Computed values

α-cristobalite SiO2(101) with 4.9 Si-H per nm² and adsorbed HF, adsorbed as the whole molecule, 0.61 per square nanometre / rev-vdW-DF2//r²SCAN+rVV10 (remark: not checked against measurements) / adsorption energy (negative if bound) -0.28 eV
dissociation of adsorbed SiI2OCH(CH3)2 into SiIOCH(CH3)2* and I* on Si-terminated C54 TiSi2(111) / harmonic transition-state theory on optB88-vdW//rev-vdW-DF2 (remark: the same calculation in rev-vdW-DF2 missed its lab check on barriers) / log10 of the forward rate constant in s⁻¹ (200 °C) 11.3 / log10 of the forward rate constant in s⁻¹ (300 °C) 11.6 / log10 of the forward rate constant in s⁻¹ (400 °C) 11.8 / log10 of the backward rate constant in s⁻¹ (300 °C, per site at unit coverages) 11.0
gas-phase dissociative ionization e⁻ + SiEt2Cl → SiEt2 + Cl⁺ + 2 e⁻ / CCSD(T)//ωB97X-D3(BJ) (remark: not checked against measurements) / thermochemical threshold energy at 0 K 16.64 eV
InP (indium phosphide), C substitutional on P (CP), net charge -1 per defect, number density 1 x 10^20/cm^3, scattering by free charge carriers excluded / PBEsol (partly with r²SCAN force constants) + T-matrix and Boltzmann transport (remark: the same calculation in r2SCAN missed its lab check on dopants that give free carriers; the defect's scattering is probably a little low) / lattice thermal conductivity at 300 K (free paths limited by boundaries to 20 nm) 3.78 W/(m K) / lattice thermal conductivity at 300 K (free paths limited by boundaries to 100 nm) 8.79 W/(m K) / lattice thermal conductivity at 300 K (free paths limited by boundaries to 1000 nm) 19.8 W/(m K)
acidic Sn–O hydrolysis (cluster: Sn(OH)3-OSn(OH)3, model for: SnO2, etchant: aq. H3O⁺), 1 M etchant, +3 explicit H2O, hydrolytic cleavage / ωB97M-V/C-PCM//B3LYP-D4 (remark: this method missed its lab check; includes the metal's uptake of water; the metal may hold too few waters; forms with a further bridge, which can be much lower, were left out) / Gibbs energy of the reactant complex relative to the separated reactants (25 °C) -79.8 kJ/mol / Gibbs energy of the transition state relative to the separated reactants (Sn-O breaks, 25 °C) -25.3 kJ/mol / Gibbs energy of the product complex relative to the separated reactants (25 °C) -66.5 kJ/mol
polar orthorhombic HfO2 (space group Pca2₁), -3% biaxially strained (111) film, homogeneous polarization reversal along the T-phase path / GGA-PBEsol (remark: the same calculation in r2SCAN+rVV10 missed its lab check; the tetragonal structure is distorted; real films switch at far lower fields) / intrinsic coercive field from the path's steepest slope (forward) 13.9 MV/cm / intrinsic coercive field from the path's steepest slope (backward) 13.9 MV/cm
scission of surface-bound Mo(C2H4)I3 into surface-bound MoI3 and C2H4 on Mo(110) / r²SCAN+rVV10//rev-vdW-DF2 (remark: this method puts whole depositions too far uphill; a bond is so stretched that an adsorbate may be little more than its pieces) / reaction energy (each species adsorbed separately) -0.32 eV
0.463 at.% As-substituted Ge (Fd-3m, impurity density 2.0×10²⁰ cm⁻³), periodic neutral impurities, r2SCAN lattice of the undoped host, spin-orbit coupling neglected, conduction band minimum taken at the L point / TASK on r²SCAN geometries (remark: not checked against measurements) / energy of the conduction valley at Γ relative to the band edge (undoped host) -0.077 eV / change on doping in the energy of the conduction valley at Γ relative to the band edge -0.037 eV / energy of the conduction valley at 0.81 of the way from Γ to X relative to the band edge (undoped host) 0.439 eV / change on doping in the energy of the conduction valley at 0.81 of the way from Γ to X relative to the band edge -0.002 eV
amorphous In-Ga-Zn oxide (In:Ga:Zn = 5:1:3), In atom (bonded to 5 O; 3.69 Å from the defect) at an O vacancy (charge +2; the missing O was bonded to 3 In and 1 Zn; nearest metals In at 2.3 Å, In at 2.3 Å, Zn at 2.6 Å, In at 2.6 Å and In at 3.7 Å) / HSE06 on r²SCAN geometries (remark: such values missed their lab check, which had only other elements; a learned potential made the glass) / quadrupole coupling C_Q of ¹¹⁵In -328 MHz
bare bixbyite Y2O3(111) surface, reaction Y* + H(Me2amd)(g) → Y(Me2amd)* + H* (on O) (Me2amd = N,N'-dimethylacetamidinate) at a top Y atom (originally bonded to 5 O), lateral cell area of 1.94 nm² / rev-vdW-DF2//r²SCAN+rVV10 (remark: not checked against measurements; a state may be metastable) / reaction energy of the ligand's uptake -1.82 eV
thermal ALD of Ir on Ir(111) using sequential pulses of Ir(EtCp)(COD), O2 and H2, doses: 10 Pa for 2 s then 100 Pa for 10 s then 100 Pa for 10 s, with 5 s purges, cod: 1,5-cyclooctadiene / a mean-field microkinetic model on r²SCAN+rVV10//rev-vdW-DF2 (worse than guessing on published processes) (remark: this model missed its lab check; the model has no sink for the precursor's carbon, so any that stays limits growth; self-limited growth) / net Ir growth per cycle (400 °C) 1.4 atoms/nm²
P + In system (two neutral atoms in free space), lowest electronic state found, relative to the separated-atom limit / scalar-relativistic Hartree-Fock (remark: not checked against measurements) / interaction energy (2 Å apart) 1.540 eV / interaction energy (2.2 Å apart) 0.206 eV